Q: What does r²SCAN give for neutral v(V) in HfTiV8Si6 [C2, monoclinic] (calculated in a cell of 32 atoms)?
A: The density of states within about 0.4 eV of the Fermi level is 0.731 states/eV per atom.

Q: What does TM give for neutral V(Hf) (next to 12 Co, 1 Fe and 3 Hf) in Hf3FeCo8 [R3m, rhombohedral] (calculated in a cell of 36 atoms)?
A: The density of states within about 0.4 eV of the Fermi level is 1.057 states/eV per atom, the spin polarisation near the Fermi level is -47.72 %, the net spin moment of the cell is 35.09 μB and the largest spin moment on one atom is 2.925 μB.